DFT results

Co2ZnSi in No. 225, (110) slab, 3.9 Å film by vdW-DF-cx => calculated band gap 0.00 eV
Y4AgIn in No. 123, (110) slab, 5.0 Å film by HISS => calculated band gap 0.00 eV